Computed values

Formula  Space group  System  Theory  Result
Ga3AlO6  Cm  +4.5% shear strain between [100] and [010]  GFN1-xTB (tight binding)  strain energy 5.412 meV/atom; shearing stress 3.482 GPa
h-scandium nitride  No. 194  under uniaxial strain of -3% in the [0001] direction  PET-MAD-S 1.6 (machine-learned potential)  strain energy 14.29 meV/atom; uniaxial stress (tension positive) -11.96 GPa
Ti2Pd3AlBr2  I-4m2  on the lattice of Ti2Pd3AlI2  PBE+D3(BJ)  density of electronic states g(E) within roughly 0.2 eV on either side of the Fermi level 0.788 states/eV per atom; DOS spin polarization near EF 14.73 %; maximum local spin moment 0.562 μ_B
tetragonal LaFePtSn₂  No. 119  -  DFT (PBE)  magnetic moment 0.52 μ_B/atom